First-principles data

- BaPtAl₂ (R3m), neutral barium vacancy, simulation box of 32 atoms: hybrid DFT (HSE06) density of states within about 0.4 eV of the Fermi energy 0.462 states/eV per atom
- CaZrF₆ (calcium hexafluorozirconate) (Cmme), neutral calcium vacancy, simulation box of 32 atoms: BEEF-vdW total spin magnetic moment of the cell 2 μ_B, maximum atom-resolved spin moment 0.422 μ_B
- Ni₃AlAg₂Cu₉ (Cm): mBEEF computed E_g 0.0 eV
- CoNiInSb (100) (P2₁), d_slab = 14.6 Å: DFT-PBEsol surface energy γ 0.8 J m⁻²
- LaRh₆Se₈ (R-3), neutral selenium on the rhodium site, supercell size: 30 atoms, reference: pure elements: MACE-MPA-0 (machine-learned potential) formation enthalpy 1.6 eV
- ordered In₀.₅Al₀.₃₇₅Ga₀.₁₂₅S₀.₇₅Se₀.₂₅, two-dimensional (2D) nanosheet: HSE06@PBE (remark: doubtful) electron affinity χ 3.9 eV
- Pb5CdS3Se3 (Pmm2), Cl substituting for S (site 1 of 3), 1 in 6: MACE-MPA-0 (machine-learned potential) substitutional energy -0.7 eV
- AuAl (P4/nmm), (001) surface, 5.3 Å film: WC computed E_g 0.0 eV; vs experiment: bulk AuAl (monoclinic B31, P21/m): band gap 0 eV (metallic, no gap)
- Fe5Co2Ni5 (C2/m): DFT (r2SCAN) formation enthalpy -0.1 eV atom⁻¹
- CdTe (cadmium telluride) (Pnma), (001) face, d_slab = 15.3 Å: SevenNet-0+D3(BJ) (machine-learned potential) surface energy γ 0.4 J m⁻²
- Pt2S3Se (C2/m): OFR2 (remark: doubtful) hole eff. mass (directional harmonic avg.) 0.965 mₑ
- AuZnGe (110) (F-43m), d_slab = 10.7 Å: DFT (r2SCAN) density of states within about 0.2 eV of the Fermi energy 0.253 states/eV per atom
- ordered RbNaCuSb₀.₅P₀.₅ (Pm): MACE-MPA-0 (machine-learned potential) (remark: doubtful) Hill shear modulus 10.65 GPa, VRH Young's modulus 28.09 GPa, max. Γ phonon freq. (computed cell) 332.9 1/cm, ν_VRH 0.318, isotropic aggregate V_P 3.233 km s⁻¹, polycrystalline transverse sound velocity 1.669 km s⁻¹
- CaZrV₂O₈ (100) (I-4m2), d_slab = 10.5 Å: r²SCAN+D3(BJ)-ATM electron affinity χ 4.8 eV
- Mn5Rh (P-62m), (10-10) surface, 15.1 Å film: hybrid DFT (HSE06) density of states within about 0.2 eV of the Fermi energy 0.731 states/eV per atom
- La₃ScO₆ (Amm2), chlorine replacing oxygen (next to 2 Sc), 1 out of 18: DFT-PBEsol total spin magnetic moment of the cell 1 μ_B, maximum atom-resolved spin moment 0.089 μ_B